When orthorhombic Sc$_5$Si$_4$ (Pnma, #62) is calculated with r²SCAN, the mean Bader basin volume V$_{Bader}$ of Sc is 11.9 Å3 and the mean Bader basin volume V$_{Bader}$ of Si is 27.8 Å3.